crystal & symmetry & case & functional & solution energy of Mo on the Ta site [eV] & heat of solution of molybdenum on the tantalum sublattice at the solubility limit [eV] & ΔV per Mo-for-Ta substitution [Å3] \\
\hline
Ta4CN & C2/m & dilute Mo solute & r2SCAN & 0.60 & 0.66 & -1.7 \\
theta-TaN & - & dilute Mo dopant & PBEsol & -0.23 & -0.03 & -1.7 \\